Q: What does PET-OMAD-S (machine-learned potential) give for Cd$_2$GeSn$_3$Se$_6$ in C2/m, no. 12 (remark: doubtful: the cell and its end members may not have kept one structure)?
A: The mixing enthalpy with respect to P4/mmm CdSnSe$_2$ and P4/mmm GeSnSe$_2$ is 0.900 meV per atom.